DFT results

r2SCAN meta-GGA run on CaAuZn2Al4 in P4/mmm finished: theoretical density = 5.25 g/cc, signed distance to the hull of all other phases (positive above) = 23 meV atom⁻¹, cohesive energy = 3.22 eV/atom, Fermi-level density of states = 0.30 per eV per atom
r2SCAN meta-GGA run on TiNbN3 in R-3 finished: theoretical density = 5.49 g/cc, cohesive energy = 6.32 eV/atom
r²SCAN+U+rVV10 run on cesium tetrabromomanganate(II) (Cs2MnBr4) in Cmc21 finished: theoretical density = 3.61 g/cc, signed distance to the hull of all other phases (positive above) = 93 meV atom⁻¹ [measured: Cs2MnBr4 (orthorhombic, Pnma): density = 3.92 g/cm³ (X-ray density)]
r2SCAN meta-GGA run on HgPt4S5 in I-4m2 finished: theoretical density = 9.54 g/cc, signed distance to the hull of all other phases (positive above) = 72 meV atom⁻¹, cohesive energy = 4.21 eV/atom
r²SCAN+rVV10 run on Mn5AlTe8 in P3m1 finished: theoretical density = 6.09 g/cc, signed distance to the hull of all other phases (positive above) = 51 meV atom⁻¹, cohesive energy = 3.39 eV/atom, Fermi-level density of states = 0.05 per eV per atom
r²SCAN+D4 run on P2NH3S2 in Cm finished: theoretical density = 1.81 g/cc
GGA-PBE run on Li6OS2 in P-3m1 finished: theoretical density = 1.72 g/cc, cohesive energy = 3.53 eV/atom
GGA-PBE run on CrPdAs in P4/nmm finished: theoretical density = 8.20 g/cc, signed distance to the hull of all other phases (positive above) = 125 meV atom⁻¹, cohesive energy = 3.73 eV/atom, Fermi-level density of states = 0.17 per eV per atom
r²SCAN+D4 run on CuF2 in I41/amd finished: theoretical density = 4.58 g/cc, signed distance to the hull of all other phases (positive above) = 66 meV atom⁻¹ [measured: CuF2 (P21/c): density = 4.85 g/cm³]
r²SCAN+rVV10 run on Ba2RuO3I in P4/nmm finished: theoretical density = 6.42 g/cc, signed distance to the hull of all other phases (positive above) = 175 meV atom⁻¹, cohesive energy = 5.09 eV/atom, Fermi-level density of states = 0.25 per eV per atom
r2SCAN meta-GGA run on BaZnAl in P-6m2 finished: theoretical density = 4.24 g/cc, signed distance to the hull of all other phases (positive above) = 74 meV atom⁻¹, cohesive energy = 2.57 eV/atom, Fermi-level density of states = 0.70 per eV per atom
r²SCAN+U run on NiTcO3 in R3 finished: theoretical density = 6.50 g/cc
r2SCAN meta-GGA run on brownmillerite-type Sr2Co2O5 in Ima2 finished: theoretical density = 5.30 g/cc, signed distance to the hull of all other phases (positive above) = 35 meV atom⁻¹, cohesive energy = 5.13 eV/atom, Fermi-level density of states = 0.20 per eV per atom
r2SCAN meta-GGA run on LuCo5 in P6/mmm finished: theoretical density = 9.72 g/cc, signed distance to the hull of all other phases (positive above) = 30 meV atom⁻¹, cohesive energy = 4.76 eV/atom, Fermi-level density of states = 1.29 per eV per atom
GGA-PBE run on Na2Ca8Pb3Bi2 in I4/mmm finished: theoretical density = 4.17 g/cc, signed distance to the hull of all other phases (positive above) = 64 meV atom⁻¹, cohesive energy = 2.63 eV/atom
r2SCAN meta-GGA run on ZnHfN2 in Pna21 finished: theoretical density = 8.44 g/cc, signed distance to the hull of all other phases (positive above) = 56 meV atom⁻¹, cohesive energy = 5.47 eV/atom
r2SCAN meta-GGA run on Na2CuAuBr6 in P1 finished: theoretical density = 4.59 g/cc, signed distance to the hull of all other phases (positive above) = 41 meV atom⁻¹, cohesive energy = 2.62 eV/atom
GGA-PBE run on La2GeI2 in R-3m finished: theoretical density = 4.88 g/cc, signed distance to the hull of all other phases (positive above) = -21 meV atom⁻¹, cohesive energy = 4.27 eV/atom
r2SCAN meta-GGA run on KBaRuO4 in C2/m finished: theoretical density = 5.48 g/cc, cohesive energy = 4.84 eV/atom
r2SCAN meta-GGA run on NpGaGe in Cc finished: theoretical density = 9.72 g/cc, cohesive energy = 4.28 eV/atom, Fermi-level density of states = 0.116 per eV per atom
r2SCAN meta-GGA run on FeNiP4 in P21 finished: theoretical density = 5.00 g/cc, cohesive energy = 4.22 eV/atom
r2SCAN meta-GGA run on Na3Fe2N4 in Pnma finished: theoretical density = 3.31 g/cc, signed distance to the hull of all other phases (positive above) = 31 meV atom⁻¹, cohesive energy = 3.68 eV/atom, Fermi-level density of states = 0.15 per eV per atom
GGA-PBE run on Hg5Cd2Se2I10 in Amm2 finished: theoretical density = 3.10 g/cc, signed distance to the hull of all other phases (positive above) = 34 meV atom⁻¹, cohesive energy = 1.46 eV/atom
r2SCAN meta-GGA run on Sr3OsN3 in P63/m finished: theoretical density = 5.92 g/cc, signed distance to the hull of all other phases (positive above) = -18 meV atom⁻¹, cohesive energy = 4.72 eV/atom